r²SCAN+rVV10 run on clean Si(001)-(2×1), reaction Ge2H6(g) → Ge2H5* + H* (dissociative adsorption) at the two atoms of one dimer (bare Si and bare Si), surface supercell of 2.36 nm² (remark: not checked against measurements) finished: adsorption energy before reaction (negative if bound) = -0.71 eV, reaction energy (from the separated reactants to the product) = -2.78 eV
ωB97M-V//r²SCAN+rVV10 run on α-quartz SiO2(0001) with 9.7 geminal OH groups per nm², etch step (*O)2Si(OH)2 + HCl(g) → (*O)2SiCl(OH) + H2O(g) (HCl replacing OH), cell area 1.44 nm² (remark: not checked against measurements) finished: adsorption energy before reaction (negative if bound) = -0.19 eV, reaction energy (from the separated reactants to the separated products) = 0.48 eV, reaction energy (from the separated reactants to the adsorbed products, before desorption) = 0.04 eV, desorption energy of the gaseous product = 0.44 eV